Relaxed structures from a DFT study of interstitial Zn at the perfect 60° dislocation in Si (Fd-3m)

They can include metastable forms and reference structures, such as a clean host or a free molecule. Learned potentials proposed many of the starting structures, and made any amorphous part.

The defect in the dipole's cell (Si576Zn, charge +1), relaxed in r2SCAN:
577
Lattice="18.2425 -18.9558 -1.0481 21.6862 18.9558 0.6063 0 0 15.3992" pbc="T T T"
Si 23.811 -0.407 -0.179
Si 25.947 0.44 -0.191
Si 17.627 -2.76 -0.062
Si 19.824 -16.2 0.01
Si 22.109 -15.401 0.022
Si 15.476 -3.596 0.004
Si 22.103 -3.562 -0.032
Si 24.312 -2.742 -0.011
Si 15.481 -15.433 0.063
Si 15.637 -13.082 0.133
Si 22.275 -13.033 0.072
Si 17.843 -12.251 0.087
Si 24.549 -12.27 0.113
Si 17.891 -9.891 0.106
Si 24.595 -9.876 0.11
Si 20.102 -9.087 0.082
Si 13.5 -6.832 0.144
Si 20.049 -6.723 0.051
Si 26.845 -6.651 0.125
Si 15.643 -5.949 0.084
Si 22.261 -5.927 0.05
Si 29.095 -3.313 0.144
Si 11.3 -3.175 0.141
Si 13.541 -9.15 0.172
Si 26.852 -9.076 0.17
Si 29.1 -5.766 0.19
Si 11.342 -9.881 0.341
Si 31.538 -2.637 0.35
Si 10.894 -0.927 0.33
Si 32.235 -0.328 0.443
Si 9.13 -6.14 0.479
Si 38.808 -0.427 0.518
Si 34.509 0.396 0.518
Si 6.915 -6.782 0.603
Si 9.146 -3.855 0.589
Si 34.948 2.732 0.727
Si 4.995 -2.745 0.756
Si 30.795 3.842 0.888
Si 33.026 6.77 0.876
Si 5.437 -0.409 0.969
Si 7.711 0.312 1.038
Si 1.153 0.412 0.976
Si 30.811 6.127 0.998
Si 8.401 2.621 1.134
Si 28.598 9.868 1.137
Si 29.052 0.911 1.159
Si 28.641 3.16 1.324
Si 10.843 3.29 1.343
Si 10.842 5.743 1.298
Si 26.435 6.821 1.324
Si 13.09 9.054 1.32
Si 26.397 9.138 1.301
Si 24.304 13.069 1.346
Si 17.676 5.912 1.433
Si 24.293 5.937 1.391
Si 13.096 6.63 1.364
Si 19.888 6.709 1.43
Si 19.837 9.073 1.4
Si 15.344 9.86 1.374
Si 22.048 9.879 1.373
Si 22.097 12.239 1.394
Si 15.392 12.256 1.371
Si 17.667 13.018 1.413
Si 24.462 15.421 1.419
Si 15.622 2.726 1.496
Si 22.306 2.747 1.539
Si 17.831 3.547 1.515
Si 24.456 3.583 1.468
Si 17.837 15.386 1.465
Si 20.123 16.187 1.476
Si 13.976 -0.455 1.674
Si 20.531 -0.414 1.728
Si 27.183 -0.297 1.747
Si 16.115 0.389 1.664
Si 22.706 0.403 1.734
Si 18.757 -15.4 1.945
Si 18.754 -3.568 1.88
Si 25.543 -3.5 1.945
Si 14.377 -2.805 1.923
Si 20.939 -2.761 1.87
Si 16.521 -16.238 1.968
Si 18.93 -13.039 2.002
Si 21.169 -12.238 1.997
Si 21.221 -9.87 2.007
Si 16.796 -9.098 2.035
Si 23.459 -9.081 2.024
Si 16.738 -6.744 2.011
Si 23.421 -6.701 1.987
Si 18.923 -5.929 1.967
Si 25.656 -5.885 2.026
Si 12.364 -3.906 2.046
Si 27.785 -2.611 2.002
Si 14.576 -12.262 2.065
Si 14.612 -9.925 2.094
Si 27.975 -9.922 2.114
Si 30.231 -6.623 2.141
Si 12.437 -6.187 2.12
Si 32.52 -5.883 2.244
Si 10.238 -9.161 2.303
Si 32.641 -3.497 2.282
Si 34.989 -2.763 2.348
Si 31.174 0.709 2.266
Si 10.232 -6.862 2.366
Si 35.504 -0.433 2.44
Si 8.129 -2.949 2.548
Si 37.773 0.38 2.455
Si 5.867 -5.962 2.55
Si 5.943 -3.636 2.651
Si 33.955 3.614 2.667
Si 10.848 -0.895 2.775
Si 31.752 2.936 2.755
Si 34.057 5.944 2.773
Si 2.194 -0.397 2.902
Si 4.481 0.406 2.938
Si 8.57 -0.667 2.959
Si 4.954 2.744 2.996
Si 29.716 6.83 2.97
Si 29.699 9.132 3.034
Si 7.3 3.466 3.061
Si 7.421 5.857 3.095
Si 27.546 6.059 3.231
Si 9.71 6.599 3.199
Si 11.964 9.9 3.224
Si 25.309 9.937 3.22
Si 12.15 2.625 3.323
Si 27.637 3.738 3.345
Si 14.287 5.875 3.308
Si 16.521 6.691 3.345
Si 23.189 6.732 3.313
Si 16.483 9.071 3.309
Si 23.136 9.086 3.291
Si 18.722 9.859 3.325
Si 18.775 12.227 3.336
Si 25.346 12.263 3.257
Si 21.015 13.029 3.33
Si 25.556 2.796 3.408
Si 14.398 3.493 3.386
Si 21.176 3.558 3.445
Si 21.006 5.917 3.361
Si 21.194 15.39 3.392
Si 23.437 16.22 3.373
Si 12.691 0.307 3.503
Si 18.992 2.748 3.462
Si 17.221 -0.422 3.632
Si 19.385 0.401 3.626
Si 23.919 -0.392 3.678
Si 26.084 0.484 3.67
Si 15.487 -3.6 3.85
Si 22.109 -3.554 3.816
Si 17.636 -2.765 3.795
Si 24.325 -2.739 3.84
Si 19.82 -16.197 3.861
Si 15.465 -15.433 3.899
Si 22.103 -15.395 3.871
Si 22.272 -13.028 3.921
Si 17.84 -12.252 3.935
Si 20.102 -9.085 3.93
Si 20.051 -6.719 3.897
Si 15.642 -5.955 3.94
Si 22.265 -5.922 3.898
Si 11.222 -2.995 3.854
Si 15.63 -13.078 3.972
Si 24.546 -12.266 3.96
Si 17.89 -9.891 3.954
Si 24.594 -9.873 3.958
Si 26.85 -9.075 4.018
Si 13.514 -6.871 4.048
Si 26.84 -6.65 3.974
Si 29.091 -5.764 4.036
Si 29.08 -3.312 3.985
Si 13.545 -9.182 4.052
Si 11.339 -9.904 4.196
Si 31.506 -2.643 4.188
Si 32.067 -0.309 4.205
Si 9.139 -6.094 4.317
Si 34.407 0.406 4.328
Si 6.926 -6.756 4.445
Si 9.139 -3.797 4.414
Si 38.803 -0.43 4.371
Si 5.02 -2.746 4.622
Si 34.923 2.732 4.559
Si 33.016 6.745 4.733
Si 1.132 0.417 4.819
Si 30.802 3.789 4.759
Si 5.54 -0.421 4.859
Si 30.802 6.085 4.858
Si 7.883 0.291 4.976
Si 8.435 2.628 4.994
Si 28.602 9.892 4.982
Si 26.423 6.864 5.122
Si 26.394 9.173 5.124
Si 10.858 3.299 5.201
Si 10.848 5.749 5.152
Si 24.294 5.949 5.232
Si 13.099 6.636 5.213
Si 13.089 9.061 5.169
Si 15.345 9.859 5.226
Si 22.049 9.879 5.225
Si 22.1 12.239 5.247
Si 15.393 12.252 5.225
Si 24.31 13.064 5.208
Si 15.612 2.725 5.344
Si 28.707 3.005 5.291
Si 24.448 3.597 5.317
Si 17.673 5.909 5.284
Si 19.887 6.706 5.283
Si 19.837 9.072 5.252
Si 17.667 13.015 5.264
Si 17.836 15.382 5.315
Si 24.478 15.419 5.283
Si 20.119 16.184 5.324
Si 22.303 2.754 5.382
Si 17.828 3.541 5.366
Si 13.843 -0.501 5.497
Si 16.01 0.377 5.499
Si 20.554 -0.412 5.559
Si 22.72 0.411 5.552
Si 18.762 -3.569 5.733
Si 20.947 -2.76 5.72
Si 27.23 -0.324 5.658
Si 16.502 -16.233 5.813
Si 18.746 -15.403 5.794
Si 21.165 -12.241 5.848
Si 23.418 -6.704 5.838
Si 18.933 -5.929 5.818
Si 12.291 -3.738 5.809
Si 25.54 -3.508 5.8
Si 14.379 -2.809 5.761
Si 18.924 -13.041 5.852
Si 14.593 -12.277 5.921
Si 21.218 -9.872 5.857
Si 16.802 -9.096 5.886
Si 23.457 -9.084 5.875
Si 16.748 -6.74 5.861
Si 12.389 -6.062 5.936
Si 25.653 -5.891 5.88
Si 27.785 -2.636 5.862
Si 14.63 -9.95 5.954
Si 27.975 -9.916 5.963
Si 30.228 -6.614 5.99
Si 10.242 -9.144 6.143
Si 32.517 -5.874 6.091
Si 32.638 -3.483 6.123
Si 10.223 -6.842 6.205
Si 34.984 -2.757 6.191
Si 31.358 0.652 6.215
Si 35.452 -0.419 6.257
Si 37.744 0.385 6.29
Si 29.073 0.901 6.328
Si 5.885 -5.957 6.406
Si 8.19 -2.948 6.422
Si 5.987 -3.628 6.515
Si 33.996 3.621 6.529
Si 31.81 2.931 6.623
Si 34.072 5.947 6.628
Si 2.173 -0.393 6.729
Si 4.441 0.418 6.746
Si 4.953 2.749 6.836
Si 29.709 6.848 6.811
Si 8.772 -0.724 6.916
Si 7.3 3.481 6.901
Si 7.42 5.868 6.939
Si 29.703 9.148 6.875
Si 27.501 6.181 7.049
Si 9.709 6.606 7.048
Si 27.57 3.901 7.112
Si 23.142 9.086 7.143
Si 11.964 9.906 7.074
Si 25.327 9.912 7.083
Si 25.365 12.249 7.115
Si 12.153 2.595 7.181
Si 25.556 2.805 7.239
Si 14.394 3.484 7.238
Si 14.283 5.869 7.159
Si 21.015 5.915 7.212
Si 16.517 6.686 7.196
Si 23.199 6.733 7.164
Si 16.48 9.067 7.16
Si 18.718 9.856 7.175
Si 18.771 12.225 7.187
Si 21.01 13.026 7.18
Si 21.186 15.387 7.238
Si 23.423 16.225 7.214
Si 18.996 2.748 7.311
Si 21.182 3.555 7.298
Si 17.22 -0.418 7.445
Si 12.754 0.281 7.425
Si 23.834 -0.394 7.52
Si 19.398 0.4 7.453
Si 25.97 0.468 7.494
Si 17.628 -2.76 7.637
Si 19.823 -16.2 7.708
Si 22.108 -15.401 7.721
Si 15.476 -3.596 7.704
Si 22.111 -3.556 7.667
Si 24.321 -2.732 7.69
Si 15.474 -15.434 7.764
Si 15.634 -13.083 7.833
Si 22.275 -13.033 7.771
Si 17.841 -12.251 7.787
Si 24.549 -12.27 7.812
Si 17.891 -9.89 7.805
Si 24.595 -9.875 7.809
Si 20.103 -9.085 7.781
Si 13.5 -6.833 7.843
Si 20.052 -6.72 7.75
Si 26.844 -6.649 7.826
Si 15.643 -5.949 7.784
Si 22.265 -5.923 7.751
Si 29.094 -3.306 7.845
Si 11.3 -3.175 7.841
Si 13.541 -9.151 7.872
Si 26.851 -9.075 7.87
Si 29.096 -5.76 7.894
Si 11.341 -9.883 8.041
Si 31.535 -2.642 8.049
Si 10.894 -0.928 8.03
Si 32.207 -0.335 8.144
Si 9.13 -6.14 8.179
Si 38.8 -0.425 8.209
Si 34.485 0.395 8.226
Si 6.915 -6.783 8.303
Si 9.146 -3.856 8.29
Si 34.939 2.73 8.427
Si 4.995 -2.745 8.455
Si 30.797 3.834 8.584
Si 33.025 6.767 8.576
Si 5.438 -0.409 8.668
Si 7.712 0.312 8.737
Si 1.149 0.412 8.671
Si 30.811 6.121 8.697
Si 29.03 0.931 8.753
Si 8.401 2.621 8.833
Si 28.598 9.867 8.837
Si 28.636 3.17 9.016
Si 10.843 3.291 9.042
Si 10.842 5.744 8.997
Si 26.439 6.817 9.03
Si 13.088 9.059 9.016
Si 26.399 9.136 9.005
Si 24.304 13.069 9.047
Si 17.677 5.912 9.132
Si 24.294 5.939 9.09
Si 13.095 6.633 9.06
Si 19.889 6.709 9.129
Si 19.837 9.073 9.1
Si 15.344 9.861 9.074
Si 22.048 9.878 9.073
Si 22.098 12.238 9.094
Si 15.39 12.256 9.073
Si 17.665 13.02 9.113
Si 24.462 15.42 9.119
Si 15.623 2.726 9.195
Si 22.309 2.748 9.239
Si 17.832 3.546 9.214
Si 24.459 3.588 9.163
Si 17.834 15.389 9.162
Si 20.12 16.188 9.174
Si 13.976 -0.455 9.373
Si 20.537 -0.412 9.425
Si 16.116 0.389 9.362
Si 22.714 0.406 9.431
Si 27.201 -0.29 9.458
Si 18.757 -15.399 9.643
Si 18.756 -3.567 9.579
Si 25.549 -3.498 9.647
Si 14.377 -2.805 9.623
Si 20.942 -2.76 9.569
Si 16.522 -16.237 9.666
Si 18.931 -13.038 9.701
Si 21.169 -12.237 9.696
Si 21.222 -9.869 9.706
Si 16.796 -9.099 9.735
Si 23.46 -9.08 9.724
Si 16.739 -6.744 9.71
Si 23.424 -6.699 9.688
Si 18.924 -5.928 9.666
Si 25.66 -5.885 9.731
Si 12.364 -3.907 9.746
Si 27.799 -2.613 9.715
Si 14.573 -12.266 9.766
Si 14.611 -9.928 9.794
Si 27.975 -9.923 9.813
Si 30.228 -6.626 9.845
Si 12.437 -6.189 9.82
Si 32.517 -5.884 9.945
Si 10.237 -9.164 10.002
Si 32.644 -3.497 9.981
Si 34.99 -2.76 10.047
Si 31.143 0.696 9.978
Si 10.231 -6.864 10.065
Si 35.51 -0.43 10.136
Si 5.867 -5.962 10.25
Si 8.129 -2.948 10.248
Si 37.776 0.381 10.151
Si 5.942 -3.636 10.35
Si 33.945 3.603 10.371
Si 10.848 -0.895 10.475
Si 31.735 2.928 10.465
Si 34.052 5.936 10.474
Si 2.193 -0.397 10.597
Si 4.48 0.406 10.635
Si 8.57 -0.666 10.658
Si 4.954 2.744 10.694
Si 29.716 6.825 10.67
Si 29.698 9.128 10.733
Si 7.3 3.466 10.76
Si 7.421 5.857 10.794
Si 27.551 6.041 10.935
Si 9.71 6.598 10.898
Si 11.964 9.899 10.923
Si 25.31 9.935 10.923
Si 12.15 2.625 11.022
Si 14.286 5.876 11.006
Si 16.521 6.691 11.044
Si 23.19 6.728 11.015
Si 16.482 9.071 11.008
Si 23.137 9.083 10.992
Si 18.721 9.859 11.024
Si 18.774 12.228 11.034
Si 25.347 12.262 10.958
Si 21.015 13.029 11.029
Si 25.55 2.797 11.107
Si 14.397 3.494 11.084
Si 21.176 3.557 11.145
Si 27.645 3.713 11.054
Si 21.006 5.916 11.061
Si 21.193 15.39 11.089
Si 23.436 16.221 11.07
Si 12.692 0.307 11.202
Si 18.992 2.748 11.161
Si 17.221 -0.422 11.329
Si 19.386 0.4 11.322
Zn 29.221 -0.454 11.43
Si 23.908 -0.393 11.381
Si 26.073 0.491 11.377
Si 15.487 -3.601 11.549
Si 22.109 -3.554 11.515
Si 17.636 -2.766 11.493
Si 24.325 -2.739 11.539
Si 19.821 -16.197 11.558
Si 15.475 -15.424 11.599
Si 22.103 -15.395 11.57
Si 22.271 -13.03 11.62
Si 17.844 -12.249 11.634
Si 20.104 -9.084 11.629
Si 20.052 -6.718 11.596
Si 15.642 -5.956 11.639
Si 22.266 -5.922 11.598
Si 11.222 -2.996 11.554
Si 15.635 -13.073 11.671
Si 24.544 -12.269 11.659
Si 17.892 -9.888 11.654
Si 24.592 -9.878 11.657
Si 26.846 -9.083 11.718
Si 13.513 -6.873 11.748
Si 26.84 -6.663 11.676
Si 29.086 -3.32 11.689
Si 13.544 -9.183 11.751
Si 29.091 -5.791 11.75
Si 11.338 -9.906 11.896
Si 31.515 -2.64 11.889
Si 32.134 -0.301 11.903
Si 9.139 -6.095 12.016
Si 34.462 0.419 12.045
Si 6.925 -6.757 12.144
Si 9.138 -3.797 12.114
Si 38.81 -0.431 12.065
Si 5.019 -2.746 12.321
Si 34.938 2.743 12.262
Si 33.015 6.741 12.434
Si 1.135 0.418 12.515
Si 30.794 3.787 12.467
Si 5.538 -0.421 12.558
Si 30.8 6.085 12.561
Si 7.881 0.292 12.675
Si 8.434 2.627 12.694
Si 28.601 9.89 12.68
Si 26.427 6.853 12.824
Si 26.396 9.165 12.824
Si 10.858 3.298 12.9
Si 10.848 5.748 12.851
Si 24.296 5.942 12.936
Si 13.099 6.635 12.912
Si 13.09 9.059 12.868
Si 15.345 9.859 12.925
Si 22.049 9.878 12.924
Si 22.099 12.239 12.946
Si 15.394 12.251 12.923
Si 24.309 13.066 12.907
Si 15.611 2.725 13.042
Si 28.715 2.97 13.009
Si 24.447 3.586 13.024
Si 17.673 5.908 12.984
Si 19.886 6.706 12.982
Si 19.836 9.072 12.951
Si 17.667 13.015 12.962
Si 17.838 15.381 13.012
Si 24.477 15.42 12.982
Si 20.12 16.184 13.022
Si 22.299 2.751 13.083
Si 17.827 3.54 13.065
Si 13.844 -0.501 13.196
Si 16.011 0.377 13.197
Si 20.546 -0.415 13.259
Si 22.709 0.408 13.253
Si 18.76 -3.571 13.432
Si 20.944 -2.761 13.419
Si 27.249 -0.324 13.372
Si 16.509 -16.234 13.511
Si 18.751 -15.403 13.494
Si 21.166 -12.241 13.548
Si 23.417 -6.706 13.538
Si 18.932 -5.93 13.517
Si 12.291 -3.738 13.509
Si 25.535 -3.514 13.5
Si 14.379 -2.809 13.46
Si 18.926 -13.041 13.552
Si 14.595 -12.275 13.621
Si 21.218 -9.872 13.557
Si 16.802 -9.095 13.586
Si 23.457 -9.087 13.574
Si 16.747 -6.74 13.561
Si 12.388 -6.063 13.636
Si 25.653 -5.896 13.578
Si 27.782 -2.649 13.567
Si 14.63 -9.949 13.654
Si 27.976 -9.919 13.663
Si 30.234 -6.63 13.694
Si 10.24 -9.145 13.842
Si 32.519 -5.873 13.788
Si 32.646 -3.479 13.826
Si 10.222 -6.843 13.904
Si 34.994 -2.757 13.892
Si 31.392 0.653 13.913
Si 35.492 -0.425 13.965
Si 37.769 0.381 13.992
Si 5.884 -5.957 14.105
Si 8.19 -2.948 14.121
Si 29.101 0.874 14.1
Si 5.986 -3.627 14.214
Si 34.002 3.624 14.231
Si 31.814 2.939 14.328
Si 34.074 5.95 14.329
Si 2.172 -0.392 14.428
Si 4.441 0.418 14.446
Si 4.953 2.749 14.536
Si 29.707 6.848 14.512
Si 8.771 -0.723 14.616
Si 7.3 3.481 14.6
Si 7.419 5.867 14.639
Si 29.701 9.148 14.574
Si 27.503 6.166 14.75
Si 9.709 6.604 14.747
Si 27.572 3.881 14.819
Si 23.142 9.085 14.842
Si 11.968 9.897 14.778
Si 25.326 9.913 14.779
Si 25.364 12.249 14.812
Si 12.152 2.594 14.881
Si 14.394 3.484 14.938
Si 14.283 5.869 14.859
Si 21.013 5.915 14.911
Si 16.517 6.686 14.895
Si 23.198 6.731 14.865
Si 16.48 9.066 14.859
Si 18.718 9.856 14.874
Si 18.772 12.225 14.885
Si 21.01 13.027 14.878
Si 21.186 15.387 14.937
Si 23.422 16.226 14.913
Si 18.994 2.747 15.011
Si 25.555 2.789 14.95
Si 21.179 3.554 14.998
Si 17.218 -0.418 15.146
Si 12.755 0.281 15.125
Si 19.394 0.399 15.154
